Calculated properties

In3AlSe6 (R3, no. 146), (0001) plane strained biaxially by +1.5%, remaining dimensions unchanged by DFT (PBEsol) => density of states within about 0.2 eV of the Fermi level 0.133 states/eV per atom, energy relative to the unstrained cell 5.460 meV/atom, mean in-plane stress, positive in tension 2.337 GPa
LaMg2Si2 (I4/mmm) by DFT (PBEsol) => volume 21.1 Å³/atom
Ir2Ni (P-3m1), -1% uniaxial strain along [11-20] by MACE-MPA-0 (machine-learned potential) (remark: without LO-TO splitting) => highest zone-center phonon 223 cm-1
WNb2Al (P4/mmm) by DFT (PBEsol) => density of states within about 0.2 eV of the Fermi level 0.739 states/eV per atom, mean Fermi velocity 3.131 10⁵ m/s, shear modulus (Hill average) 75.79 GPa, Young's modulus (Hill average) 200.8 GPa, elastic constant C11 270.1 GPa, elastic constant C12 164.0 GPa